Relaxed structures from a DFT study of interstitial O near the interface of orthorhombic Hf0.5Zr0.5O2(100) on amorphous SiO2

They can include metastable forms and reference structures, such as a clean host or a free molecule. Learned potentials proposed many of the starting structures, and made any amorphous part.

A periodic cell (Hf50O349Si74Zr50, charge -2), relaxed in HSE06:
523
Lattice="11.3553 11.343 0 -11.2586 11.343 0 0 0 25.8547" pbc="T T T"
O -1.619 7.988 0.028
O -1.562 19.32 0.027
O -0.102 10.253 0.051
O 6.796 12.403 0.146
O -0.045 21.582 0.058
O 2.884 5.998 0.173
O -6.349 7.648 0.25
O 4.956 7.641 0.249
O -4.514 12.405 0.187
O 2.941 17.344 0.165
O 0.346 6.786 0.326
O 7.271 8.843 0.261
O -4.037 8.851 0.266
O -1.944 13.226 0.278
O 9.366 13.215 0.258
O 0.407 18.125 0.323
O -8.846 10.924 0.391
O 2.451 10.928 0.375
O -6.354 15.479 0.404
O 4.969 15.496 0.39
Zr -2.194 4.122 0.948
Hf 1.094 4.975 0.964
Zr -8.848 13.176 0.966
Zr 2.457 13.174 0.968
Zr -2.142 15.467 0.962
Hf 1.153 16.318 0.973
Hf -7.743 9.305 1.096
Hf 3.561 9.31 1.089
Zr -0.013 8.596 1.216
Zr 0.039 19.929 1.222
Zr 4.652 5.834 1.315
Zr -4.47 10.69 1.303
Zr 6.836 10.697 1.278
Hf 5.962 14.129 1.346
Zr 4.697 17.182 1.319
Hf -3.08 7.4 1.417
Hf -0.799 11.947 1.446
Hf 10.507 11.94 1.437
Hf -5.349 14.127 1.372
Hf -3.03 18.738 1.412
O 8.79 10.743 1.739
O -0.401 3.707 1.833
O -2.514 10.752 1.755
O -7.018 12.959 1.787
O 4.29 12.97 1.779
O -0.347 15.052 1.845
O -4.718 6.216 1.879
O 1.858 8.462 1.891
O -4.662 17.543 1.87
O 1.91 19.802 1.897
O 2.011 3.409 2.431
O -5.989 10.085 2.419
O 5.323 10.091 2.404
O -3.571 14.668 2.432
O 2.057 14.749 2.44
O 7.728 14.675 2.412
O 0.93 1.089 2.453
O 0.978 12.434 2.458
O -2.424 5.613 2.585
O -1.401 7.931 2.571
O -2.369 16.955 2.59
O -1.356 19.273 2.575
O 3.198 5.587 2.659
O -7.156 7.916 2.681
O 4.148 7.923 2.67
O -0.282 10.234 2.695
O 6.522 12.371 2.718
O 3.231 16.929 2.656
O -0.237 21.575 2.694
O -4.789 12.366 2.754
O 0.701 6.147 2.929
O 0.745 17.499 2.937
O -3.821 8.702 2.962
O 7.487 8.685 2.962
O -8.291 10.739 3.023
O 3.016 10.748 3.014
O -5.967 15.399 2.992
O 5.331 15.407 2.981
O -1.523 1.633 3.083
O -1.469 12.978 3.102
Zr 0.252 2.85 3.616
Zr 2.419 7.326 3.63
Zr -6.668 11.851 3.631
Zr 4.65 11.862 3.62
Zr 0.297 14.195 3.628
Zr 2.464 18.674 3.639
Zr -4.254 5.124 3.658
Zr -2.038 9.694 3.744
Zr 9.264 9.695 3.738
Zr -4.197 16.465 3.663
Hf 3.427 4.082 4.021
Hf -1.003 6.297 4.024
Hf -5.655 8.593 3.986
Hf 5.652 8.593 3.972
Hf -10.052 10.881 3.99
Hf 1.261 10.88 3.987
Hf -3.311 13.158 4.034
Hf 7.992 13.161 4.009
Hf 3.469 15.428 4.024
Hf -0.957 17.651 4.036
O 3.55 13.341 4.449
O -0.967 4.245 4.507
O -5.471 6.54 4.478
O 5.832 6.536 4.464
O 1.261 8.801 4.502
O -3.194 11.109 4.535
O 8.093 11.11 4.506
O -7.745 13.341 4.453
O -0.913 15.594 4.522
O 1.305 20.142 4.51
O 0.511 1.285 5.009
O -6.238 10.349 5.035
O 5.059 10.345 5.017
O 0.555 12.626 5.022
O 7.336 14.905 5.04
O 2.758 5.817 5.113
O -1.737 8.092 5.059
O -3.957 14.909 5.057
O 2.797 17.168 5.124
O -1.688 19.448 5.069
O 1.677 3.555 5.205
O -2.831 5.822 5.223
O 1.725 14.901 5.23
O -2.782 17.176 5.225
O -7.35 8.084 5.282
O 3.953 8.075 5.266
O -0.583 10.375 5.278
O -5.052 12.637 5.342
O 6.221 12.643 5.294
O -0.533 21.72 5.267
O 0.198 6.541 5.699
O -4.329 8.828 5.667
O 6.965 8.828 5.661
O -8.823 11.098 5.702
O 2.48 11.098 5.699
O -2.078 13.377 5.75
O 9.216 13.376 5.719
O -6.567 15.609 5.699
O 4.729 15.621 5.698
O 0.235 17.889 5.719
Zr -2.203 4.077 6.302
Zr 4.575 6.343 6.291
Zr 0.075 8.626 6.284
Zr -4.455 10.891 6.305
Zr 6.844 10.9 6.284
Zr 2.338 13.147 6.285
Zr -8.953 13.155 6.286
Zr -2.154 15.438 6.311
Zr 4.613 17.695 6.304
Zr 0.116 19.993 6.297
Hf -3.185 7.423 6.607
Hf -7.667 9.694 6.636
Hf 3.636 9.676 6.616
Hf -0.902 11.976 6.622
Hf 10.406 11.983 6.607
Hf 5.892 14.224 6.646
Hf -3.136 18.794 6.616
Hf 1.365 5.135 6.653
Hf -5.402 14.226 6.672
Hf 1.402 16.492 6.672
O -0.369 4.006 7.146
O -4.892 6.252 7.116
O 1.913 8.57 7.134
O 8.675 10.829 7.133
O -4.829 17.599 7.102
O 1.964 19.918 7.136
O -2.631 10.842 7.185
O -7.12 13.092 7.171
O 4.157 13.11 7.171
O -0.319 15.34 7.17
O 0.821 1.154 7.563
O -1.411 7.949 7.641
O 5.391 10.238 7.632
O 0.867 12.484 7.591
O 3.142 5.67 7.67
O -5.903 10.238 7.65
O -3.625 14.788 7.712
O 7.654 14.783 7.695
O 3.181 17.022 7.698
O -1.36 19.326 7.657
O -2.549 5.692 7.846
O -0.278 10.22 7.833
O -2.48 17.055 7.847
O -0.223 21.597 7.843
O 2.002 3.4 7.88
O -7.054 7.996 7.886
O 4.254 7.98 7.864
O 6.529 12.511 7.897
O 2.017 14.757 7.937
O -4.742 12.516 7.982
O -1.551 1.742 8.348
O 0.757 6.265 8.329
O -3.79 8.58 8.315
O 7.519 8.572 8.326
O 3.048 10.838 8.347
O 0.796 17.641 8.34
O -8.248 10.841 8.375
O -1.486 13.122 8.407
O -6.002 15.328 8.396
O 5.274 15.317 8.401
Zr 0.193 2.878 8.935
Zr -4.377 5.217 8.922
Zr 2.504 7.407 8.902
Zr -2.082 9.72 8.894
Zr 9.228 9.808 8.918
Zr 4.777 11.995 8.938
Zr -4.315 16.578 8.913
Zr 2.522 18.813 8.904
Zr -6.53 12.006 8.979
Zr 0.216 14.242 8.957
Hf -1.084 6.376 9.207
Hf 1.218 10.814 9.16
Hf -10.096 10.88 9.206
Hf -1.054 17.819 9.204
Hf 3.425 4.039 9.345
Hf -5.606 8.717 9.296
Hf 5.699 8.69 9.274
Hf 7.969 13.239 9.297
Hf 3.458 15.407 9.35
Hf -3.325 13.277 9.356
O -5.606 6.622 9.687
O 5.694 6.604 9.669
O 1.225 8.763 9.659
O 1.227 20.15 9.663
O -1.032 4.331 9.804
O 8.07 11.217 9.824
O -0.922 15.74 9.829
O -2.976 11.287 9.963
O 3.553 13.327 9.963
O -7.686 13.355 9.971
O 0.751 1.298 10.062
O 0.664 12.558 10.104
O 2.768 5.818 10.239
O -1.707 8.121 10.225
O -6.116 10.486 10.236
O 5.101 10.454 10.207
O 2.765 17.203 10.256
O -1.667 19.573 10.255
O -2.902 5.94 10.411
O -0.587 10.346 10.367
O 7.32 15.03 10.394
O -3.928 15.072 10.396
O -2.833 17.358 10.405
O -0.589 21.866 10.426
O 1.572 3.592 10.496
O -7.418 8.236 10.56
O 3.874 8.187 10.555
O -5.033 12.804 10.628
O 6.167 12.811 10.561
O 1.645 14.907 10.628
O -4.264 8.959 10.929
O 9.201 13.488 10.941
O 0.035 6.499 11.023
O 6.912 8.897 10.953
O -6.577 15.642 11.048
O 4.686 15.677 11.037
O 0.059 17.96 11.01
O -9.053 10.867 11.144
O 2.287 10.87 11.108
O -2.073 13.573 11.122
Zr 0.12 8.611 11.441
Zr -2.282 4.217 11.479
Zr 4.455 6.389 11.452
Zr 2.221 12.908 11.502
Zr -2.207 15.65 11.489
Zr 4.491 17.791 11.455
Zr 0.153 20.123 11.461
Zr 6.657 10.951 11.595
Hf -1.259 11.756 11.647
Zr -9.083 13.036 11.586
Zr -4.554 10.968 11.679
Hf -3.073 7.539 11.835
Hf 1.254 16.652 11.846
Hf 1.226 5.13 11.948
Hf -3.033 18.947 11.856
Hf 9.919 11.835 11.983
Hf -5.309 14.402 12.124
Hf 5.925 14.401 12.073
O -4.933 6.405 12.151
O -4.868 17.702 12.158
O 1.79 8.293 12.321
Hf 3.347 9.493 12.298
Hf -7.999 9.589 12.344
O 1.841 19.652 12.305
O -0.482 3.918 12.525
O 8.361 10.793 12.473
O -0.393 15.356 12.52
O 0.431 1.462 12.596
O -2.831 11.128 12.578
O 0.322 12.844 12.601
O 2.965 5.923 12.808
O 3.03 17.196 12.822
O -1.419 8.187 12.886
O -0.342 10.341 12.935
O -7.716 12.323 12.938
O -1.342 19.524 12.902
O 2.2 3.376 12.966
O -2.527 5.792 12.978
O 3.513 12.386 12.96
O -2.463 17.18 12.985
O -0.292 21.679 13.039
O -6.106 10.391 13.094
O 5.13 10.408 13.06
O -5.109 12.603 13.125
O 6.129 12.608 13.076
O -6.694 7.749 13.204
O 4.635 7.743 13.186
O -3.721 15.154 13.218
O 7.43 15.196 13.193
O 1.937 14.636 13.28
Si 0.329 14.229 13.407
O -1.803 1.836 13.498
Si -0.392 2.575 13.463
O -4.007 8.295 13.523
Si 6.11 7.212 13.574
Si -5.201 7.26 13.571
O 7.297 8.254 13.565
O -6.546 14.8 13.629
O 4.578 14.786 13.564
O 0.786 5.83 13.819
Si -6.413 11.863 13.776
Si 4.837 11.869 13.75
O 0.841 17.218 13.779
Si -0.968 9.294 14.008
Si -3.506 5.162 14.127
Si -3.412 16.51 14.139
Si -0.924 20.593 14.064
Si 3.22 3.53 14.239
O -8.613 9.887 14.232
O 2.725 9.867 14.181
Si 2.269 6.126 14.329
Si 2.318 17.496 14.319
Si 3.214 14.876 14.374
O -4.812 6.047 14.616
O -4.755 17.339 14.616
O 0.304 8.755 14.828
O 0.209 2.79 14.921
O -0.221 14.026 14.865
O 0.344 20.055 14.891
O 2.964 4.89 15.096
O -2.097 9.601 15.129
O 2.513 7.444 15.213
Si 1.881 8.938 15.173
O 9.185 9.576 15.154
O 2.945 16.256 15.16
O 2.575 18.798 15.217
Si 1.916 20.285 15.226
O -6.437 12.041 15.404
O 4.823 12.03 15.379
O -8.327 13.724 15.367
O -2.621 4.984 15.473
O 2.942 13.733 15.494
O -2.532 16.36 15.489
O 0.394 11.642 15.988
O -10.81 11.676 16.037
Si -0.035 1.862 16.207
Si -0.204 13.118 16.195
Si -7.133 13.223 16.31
O -1.772 7.342 16.447
Si 4.187 13.182 16.353
O -1.626 1.76 16.532
O -6.171 14.527 16.535
O 5.178 14.467 16.545
O -1.723 18.71 16.515
Si -2.071 8.931 16.615
O -1.755 12.941 16.608
Si -1.884 5.752 16.707
O 1.796 9.564 16.692
Si -1.843 17.122 16.748
Si -2.044 20.298 16.656
O 1.821 20.887 16.754
O -0.491 4.996 17.045
Si 0.555 10.492 17.142
O -0.452 16.363 17.091
Si 0.598 21.862 17.181
O 0.589 13.98 17.311
O 0.682 2.669 17.415
O -3.494 9.135 17.421
O 7.785 9.15 17.448
O -0.842 9.674 17.392
O -3.754 14.435 17.366
O 7.611 14.369 17.364
O -0.821 21.07 17.406
O -7.594 12.792 17.822
Si 8.883 13.52 17.827
Si -5.223 14.941 17.764
Si 6.15 14.874 17.769
O 3.752 12.744 17.862
Si -2.556 13.517 17.879
Si -0.163 3.836 18.142
O -2.655 5.564 18.104
Si -0.169 15.148 18.135
O -2.636 16.912 18.125
O 6.18 16.449 18.171
O -5.17 16.515 18.177
O 0.867 11.326 18.502
O -10.505 11.348 18.555
O 8.365 12.208 18.603
O -1.499 3.108 18.739
O -3.165 12.28 18.704
O -1.511 14.43 18.726
Si -4.201 8.903 18.885
Si 7.078 8.922 18.912
Si -3.943 5.792 19.007
Si -3.925 17.163 19.023
O 5.659 14.034 19.061
O -5.717 14.1 19.051
O 5.464 9.044 19.205
O -5.812 9.059 19.179
O -3.988 7.366 19.283
O 7.33 7.392 19.323
Si -7.043 13.214 19.303
Si 4.324 13.171 19.334
O 0.687 4.402 19.361
O 0.724 15.646 19.359
O 1.323 6.941 19.727
O 1.364 18.205 19.696
O -3.478 9.939 19.897
O 7.763 9.991 19.909
Si 0.336 10.964 19.982
Si -2.791 11.392 19.993
Si 8.541 11.4 19.981
O 0.654 20.676 20.038
Si 0.366 22.246 20.025
O 0.576 9.393 20.097
O -1.217 11.255 20.114
O 4.728 11.84 20.129
O -6.62 11.888 20.104
O 10.074 11.127 20.286
O -3.809 5.075 20.443
Si 1.197 5.478 20.403
O -8.188 8.693 20.413
O -7.986 14.03 20.363
O 3.389 13.999 20.386
O -3.796 16.417 20.442
Si 1.227 16.75 20.39
O 3.103 8.763 20.472
Si 1.57 8.269 20.615
Si -6.585 8.8 20.603
Si 4.71 8.798 20.64
Si 1.634 19.545 20.567
O 2.663 5.124 20.945
O 2.69 16.407 20.943
O 1.062 11.797 21.142
O -10.233 11.726 21.168
O 8.005 12.318 21.176
O 5.151 15.718 21.219
O -3.261 12.192 21.29
O -6.169 15.662 21.252
Si 3.564 3.897 21.433
O 5.202 7.444 21.381
O -6.073 7.469 21.369
Si 3.648 15.232 21.439
O 0.211 5.559 21.687
O 5.109 9.942 21.719
O -6.225 9.967 21.669
Si -6.582 11.53 21.684
Si 4.744 11.503 21.716
Si -4.666 15.949 21.714
Si 6.651 15.982 21.711
O 0.25 16.858 21.681
O 1.071 7.979 22.131
O 1.133 19.274 22.087
O -3.991 14.596 22.258
O 7.28 14.627 22.295
O 3.324 11.744 22.387
O -7.981 11.768 22.397
Si -4.012 13.001 22.43
Si 7.295 13.028 22.406
O -5.519 12.436 22.493
O 5.803 12.422 22.514
Si -9.555 11.967 22.594
Si 1.754 11.995 22.575
O -4.787 5.792 22.846
Si 0.522 17.965 22.842
Si 0.465 6.653 22.86
Si -5.822 7.039 22.912
Si 5.477 7.009 22.919
O -4.751 17.101 22.851
O 3.332 3.646 23.021
O 3.449 14.985 23.033
O 1.374 2.098 23.173
O 1.461 13.474 23.161
O 4.105 6.666 23.679
O -0.898 6.787 23.704
O -10.052 10.887 23.701
O 1.229 10.925 23.682
O 4.158 18.033 23.662
O -0.834 18.113 23.699
O -5.129 8.238 23.771
O 6.183 8.205 23.772
O -3.196 12.727 23.802
O 8.138 12.729 23.76
O 1.63 6.238 23.876
O 1.691 17.569 23.864
Si 2.484 2.834 24.144
Si 2.571 14.188 24.149
Si 2.847 6.948 24.693
Si 2.899 18.294 24.684
O -7.962 13.076 24.978
O 3.36 13.073 24.984
O 2.691 8.476 25.18
O 2.737 19.818 25.182
Si -1.111 6.45 25.293
Si -5.423 8.682 25.28
Si 5.885 8.668 25.275
Si -10.153 11.079 25.286
Si 1.142 11.096 25.273
Si -3.33 13.243 25.302
Si 7.988 13.238 25.267
Si -1.05 17.784 25.291
O 1.855 3.574 25.495
O -0.623 4.807 25.535
O 1.929 14.922 25.5
O -0.563 16.143 25.546
O 5.217 10.095 25.648
O 7.506 14.74 25.627
O -6.091 10.105 25.665
O -3.812 14.745 25.655
O 0.594 1.202 25.789
O -2.66 5.901 25.834
O 0.637 12.56 25.79
O -2.602 17.237 25.831
